Simulation summary

1. the gas-phase dissociation W(C6H6)(CO)2⁺ → W(CO)2⁺ + C6H6: ωB97M-V//ωB97X-D3(BJ) (remark: not checked against measurements; a ground state's spin is unsure) D(0 K) 4.03 eV
2. transition state of the gas-phase protolysis MoH2Cp2 + HI → MoH2CpI + CpH, along the singlet reaction coordinate: ωB97X-D3(BJ) imaginary-mode wavenumber (magnitude) 323 cm^-1, internuclear distance R(Mo–H) of the additional bond between the two reactant fragments 2.33 Å, Mo–H Mayer BO (additional inter-reactant bond) 0.13, Hirshfeld partial charge summed over the first reactant's atoms 0.57 e
3. the gas-phase reaction SnMe4 + HF → SnMe3F + CH4: ωB97M-V//PBE0-D3(BJ) (remark: not checked against measurements; the barrier from the reactants' complex may be much higher) one-step enthalpic barrier at 298 K, measured from the isolated reactants 83.5 kJ mol⁻¹, one-step free-energy barrier at T = 298 K and p = 1 bar, measured from the isolated reactants 122 kJ mol⁻¹, one-step free-energy barrier at T = 500 K and p = 1 bar, measured from the isolated reactants 149 kJ mol⁻¹, one-step free-energy barrier at T = 700 K and p = 1 bar, measured from the isolated reactants 175 kJ mol⁻¹
4. a single Co adatom on Ta(110) with Sn in a quarter of its top layer: transition-state theory on RPBE with r2SCAN+rVV10's prefactor (remark: not checked against measurements; functionals disagree on its spin; the added element's arrangement is assumed) Γ_hop per path in the easiest direction at 25 °C 1.1e-08 s⁻¹, Γ_hop per path in the easiest direction at 100 °C 0.00014 s⁻¹, Γ_hop per path in the easiest direction at 250 °C 6.6 s⁻¹, Γ_hop per path in the easiest direction at 400 °C 2600 s⁻¹
5. gas-phase reaction [Ti(NH2)4]2 → 2 Ti(NH2)4: a collision-limit estimate on r2SCAN-D4//PBE0-D3(BJ) (remark: not checked against measurements) upper-limit estimate of log10(k∞ / s⁻¹) at T = 200 °C 10.7, upper-limit estimate of log10(k∞ / s⁻¹) at T = 300 °C 12.6
6. F occupying the oxygen site in amorphous 3:1:2 In-Ga-Zn oxide, site-averaged value: HISS (remark: a learned potential made the glass; not checked against measurements; the sites that gave a value needn't be typical) reaction energy ΔE for V_O (charge 0) + ½F2 → filled site (charge +1) with EF at the conduction band minimum (negative if favourable) -4.46 eV, reaction energy ΔE for V_O (charge +2) + ½F2 → filled site (charge +1) with EF at the conduction band minimum (negative if favourable) -4.97 eV
7. metathesis reaction SiF4 + Al(C2H5)3 → SiF3CH2CH3 + Al(C2H5)2F in the gas phase: ωB97M-V//ωB97X-D3(BJ) (remark: not checked against measurements) ΔH‡ (298 K, singlet path, vs. separated reactants) 23.8 kJ mol⁻¹
8. iridium monosilicide (Pnma), no deviation from stoichiometry: RPBE + transition-state theory with r2SCAN vibrations (remark: the same calculation in r2SCAN missed its lab check on diffusion in compounds; the perfect crystal would probably distort at 0 K; the crystal distorts easily, so it may depend on the cell; may not be converged with the cell's size; a lower path may exist) activation energy for net-transport (not tracer) diffusion of Si along the b axis at 300 °C 2.83 eV, log10 D_Si (cm²/s) at 100 °C, ∥ b, net transport, not tracer -41.4, log10 D_Si (cm²/s) at 300 °C, ∥ b, net transport, not tracer -28.1, log10 D_Si (cm²/s) at 400 °C, ∥ b, net transport, not tracer -24.4
9. nickel monoaluminide (Pm-3m), B at a vacancy trap on the Ni sublattice, B coordination: 8 Al + 6 Ni: r2SCAN+rVV10 on rescaled r2SCAN geometries (remark: not checked against measurements) interstitial B–vacancy binding energy without zero-point correction (positive = attractive) 1.41 eV, vacancy trap binding energy for the boron interstitial (attraction positive, r2SCAN ZPVE included) 1.49 eV
10. RuH(PF3)4* → RuH(PF3)3* + PF3* on Al-terminated RuAl(100): harmonic transition-state theory on optB88-vdW//rev-vdW-DF2 (remark: the same calculation in rev-vdW-DF2 missed its lab check on barriers) log10 of the forward rate coefficient in s⁻¹ at 200 °C 1.9, log10 of the forward rate coefficient in s⁻¹ at 300 °C 3.9, log10 of the forward rate coefficient in s⁻¹ at 400 °C 5.2
11. amorphous-phase Ga2O3, Ga atom (neighbours O at 1.84, 1.85, 1.87 and 1.89 Å; nearest metal Ga at 2.93 Å; 4.32 Å from the defect) at an O vacancy (charge +1; the missing O was bonded to 3 Ga; nearest metals Ga at 1.7 Å, Ga at 2.1 Å, Ga at 2.4 Å, Ga at 3.2 Å and Ga at 3.4 Å): HSE06 on r2SCAN geometries (remark: not checked against measurements; a learned potential made the glass; this method's Ga and In couplings were 30 to 70% too small in two measured radicals; the isotropic part lacks core polarization; this form is never the stable one in HSE06) isotropic hyperfine parameter for ⁶⁹Ga 54.0 MHz, smallest-magnitude ⁶⁹Ga A-tensor principal value 52.1 MHz, ⁶⁹Ga hyperfine coupling Ayy (intermediate-magnitude principal value) 52.5 MHz, principal value of A(⁶⁹Ga) with the largest magnitude 57.6 MHz
12. titanium(III) nitride (Fm-3m), anion-centered coherent twin boundary (CTB) on (111): RPBE on r2SCAN geometries (remark: not checked against measurements) planar fault energy 597 mJ/m²
13. aqueous HF/acetic acid etch step that breaks the Si-Ge bond of the SiGe model cluster SiH2(GeH3)-GeH3, microsolvated by 3 additional H2O, c(preassociated etchant) = 1 mol/L, associative path: LC-ωPBE-D3(BJ)/SMD//B3LYP-D4 (remark: this method missed its lab check; in ωB97M-V/SMD it lies below a neighboring minimum, so is no barrier from that side) ΔG of TS2 vs. separated reactants (Si–Ge cleavage, 25 °C) 104.4 kJ mol⁻¹, Gibbs free energy of TS3 (H transfer) relative to the separated reactants at 25 °C 91.8 kJ mol⁻¹
14. W (110), bare, reaction [C3H7O]* + HfCl4 → Cl* + [C3H7O]HfCl3 at a full inhibitor layer of isopropanol (bound by iPrOH → C3H7O* + ½ H2; 4.0 per nm²), A = 1.48 nm² per cell: rev-vdW-DF2//r2SCAN+rVV10 (remark: not checked against measurements; a higher saddle may lie on the way; an unconfirmed saddle) ΔETS (vs. separated reactants) 0.98 eV, transition-state energy relative to the adsorbed state 1.31 eV
15. CHCHC* → CHC* + CH* on Si-terminated TaSi2(10-12): rev-vdW-DF2 (remark: a much lower path may exist) dTS(C–C) of the breaking bond 2.25 Å, imaginary frequency of the transition state (magnitude, rigid slab) 298 cm^-1, Bader charge on the adsorbate in the transition state (net) -3.12 e, ΔZPE‡ (forward) -0.11 eV
16. PtAl intermetallic (P2_13), free-standing [100] nanowire (d = 0.95 nm), modeled as a periodic Al12Pt12 cell of 24 atoms: RPBE on rescaled r2SCAN geometries (remark: not checked against measurements) energy per atom relative to the bulk crystal at 0 K 0.602 eV/atom, surface excess energy based on nominal area at 0 K 1.54 J/m^2
17. AlN(10-10), with one NH2 on each top Al and one H on each top N, reaction N-AlMe2* + NH3 + NH3 → N-AlMe(NH2)* + CH4 + NH3 (co-reactant's ligand exchange; following N-H* + AlMe3 → N-AlMe2* + CH4; the grafted Al is bonded to one N and one NH2 of the surface), 0.93 nm² cell: r2SCAN+rVV10 Al-N bond length of the newly formed bond in the product 1.83 Å
18. adsorbed HCHO on amorphous Al2O3 at an OH coverage of 7.2 groups per nm², associative (non-dissociative) adsorption at 0.90 nm⁻²: r2SCAN+rVV10 (remark: one small patch, and a learned potential made the glass; the surface is metastable, as it has a lower form; at best metastable, as a reacted form is lower in r2SCAN+rVV10) adsorbate charge state from Bader charge analysis (net charge, electron gain negative) -0.01 e, adsorbate-induced shift of the vacuum level -0.56 eV
19. unimolecular decomposition of SeOCl(g) to SeO(g) and Cl(g): B2GP-PLYP-D3(BJ)//ωB97X-D3(BJ) (remark: not checked against measurements) bond dissociation energy (BDE) at 0 K 2.15 eV
20. reactant complex of the gas-phase abstraction Ir(MeCp)(cod) + H → Ir(cyclo[CH2CH2CHCHCH2CHCHCH])(MeCp) + H2, doublet; cod: 1,5-cyclooctadiene: ωB97M-V//ωB97X-D3(BJ) (remark: not checked against measurements) enthalpy minus the summed enthalpies of the isolated reactants, all at 298 K 0.7 kJ mol⁻¹
21. V_Si on Si-terminated C49-TiSi2(110), most stable of the surface-atom displacements tried in the original surface cell: DFT-PBEsol (remark: the same calculation in r2SCAN missed its lab check on pure metals' adatoms; its lowest form is 2 × Si vacancy plus Si adatom; uses lower magnetic states in which it wasn't relaxed; another, rearranged cut of this plane is lower; this form of the face wouldn't be stable in equilibrium) migration barrier along [001] 0.84 eV, E_saddle (along [001], relative to the unreconstructed defect) 0.33 eV
22. Hf(NEtMe)4 adsorbed on β-Si3N4(0001) with 6.0 OH and 6.0 NH per nm², associative (non-dissociative) adsorption at 0.67 nm⁻²: r2SCAN+rVV10 (remark: the surface is metastable, as it has a lower form; at best metastable, as a reacted form is lower in r2SCAN+rVV10) O-H(surf)···N hydrogen bond length (shortest, H···N) 1.58 Å, largest change in Hf-N bond length on adsorption 0.063 Å, largest change in C-N bond length on adsorption 0.018 Å
23. aniline adsorbed on Si(111), with one H on each top Si atom, associative (non-dissociative) adsorption at 0.87 nm⁻²: rev-vdW-DF2//r2SCAN+rVV10 (remark: not checked against measurements) E_slab+ads − E_slab − E_ads,free -0.41 eV
24. hydroxyl-covered monoclinic HfO2(-111) with OH densities of 2.3 nm⁻² (terminal) and 2.3 nm⁻² (bridging), W atom (bonded to 6 C) of intact adsorbed W(CO)6, adsorption density 0.76 nm⁻²: r2SCAN on r2SCAN+rVV10 geometries (remark: a bond of the surface opens) atoms-in-molecules (AIM) charge on W in the ground state 1.59 e, Bader charge of W with the core hole (hole charge included) 1.30 e, adsorbate Bader electron gain in the core-hole state (overstates charge transfer) 0.16
25. niobium monoarsenide (I4_1md), substrate-free layer, 1.18 nm thick, parallel to the (001) plane, 8 atomic layers thick, inequivalent surfaces, Nb-terminated top covered by an ordered hydrogen overlayer at 8.3 atoms nm⁻², T = 300 K, current ∥ the less conductive in-plane ⟨100⟩ axis: PBEsol on rescaled r2SCAN geometries (remark: not checked against measurements; functionals differ widely on its moments) width-normalized ballistic conductance 4.89 G₀/nm, ballistic conductance per unit area 0.324 ×10¹⁵ S/m², ballistic conductance per unit area relative to bulk 5.97, σ/σ_bulk (same constant τ) 3.20, ballistic conductance normalised by that of the bare film for the same transport direction 0.887
26. the aqueous cleavage of the Zr-O bond of Zr(OH)3-OSi(OH)3 (a cluster model of a silicate of Zr) by F⁻, 3 further explicit waters, etchant at 1 mol/L, a path on which the metal first binds the new group: r2SCAN-D4/SMD//B3LYP-D4 (remark: this method missed its lab check; the metal has fewer neighbors than in many solids, so may react far more easily than its film; the metal may hold too few waters; ωB97M-V's barriers on metals are below measured ones; forms with a further bridge, which can be much lower, were left out) Gibbs free energy barrier at 25 °C (largest rise from the reactants or any preceding minimum) 44.2 kJ mol⁻¹, log10 of the pseudo-first-order Eyring rate constant per bond in s⁻¹ at 25 °C and 1 mol/L etchant 5.1
27. gaseous AlH2(SMe)⁻, doublet, anion of: dihydrido(methanethiolato)aluminium: ωB97X-D3(BJ) ZPE 1.387 eV, minimum harmonic frequency ω_min 99 cm^-1, highest harmonic frequency ω_max 3122 cm^-1
28. solid In(iPr-guan)2(NMe2), molecular crystal, space group P21/c, 4 formula units per primitive cell, hypothetical packing copied from the Ga analogue: rev-vdW-DF2 density 1.278 g/cm^3, unit-cell length along the unique axis 16.357 Å
29. reaction Co(EtCp)* → Co(cyclo[C(CHCH3)CHCHCHCH])* + H* on Al/Co-terminated CoAl(110): r2SCAN+rVV10//rev-vdW-DF2 (remark: the same calculation in rev-vdW-DF2 missed its lab check; the energy of spin polarization is rev-vdW-DF2's; the program warned about an electronic state; the slab's lower magnetic state isn't used) activation energy (Ea) relative to the adsorbed reactant state 0.74 eV
30. gas-phase reaction SiH3(NSi2H6) + HF → SiH2F(NSi2H6) + H2, NSi2H6: disilylamido: PBE0-D3(BJ) reaction enthalpy change, ΔH_rxn (298 K) -126.9 kJ mol⁻¹, ΔrS(298 K, 1 bar) -14 J/(mol K)
31. interstitial-type O defect near the boundary of a SiO2 layer on Si3N4, amorphous SiO2 layer, 1.9 Å away from interface 1, bonded to 2 silicon atom(s) when the charge is +2 and 2 when it is -2: TASK (remark: one site in one model; includes a wider rearrangement of the stack; the defect moves or rebonds away from this site; not converged with the cell's size; the same calculation in HSE06 missed its lab check) spacing of the (q/q−1) and (q+1/q) charge transition levels, U_eff = ε(q/q−1) − ε(q+1/q), at q = +1 0.81 eV, spacing of the (q/q−1) and (q+1/q) charge transition levels, U_eff = ε(q/q−1) − ε(q+1/q), at q = 0 2.20 eV
32. carborundum (P6_3mc), polytype 4H, tensile axis [10-10], other σij = 0: RPBE true stress in tension at 1% strain 4.46 GPa, true stress in tension at 2.5% strain 10.9 GPa, true stress in tension at 5% strain 20.9 GPa, true stress in tension at 7.5% strain 29.7 GPa, true stress in tension at 10% strain 37.2 GPa, true stress in tension at 12.5% strain 43.0 GPa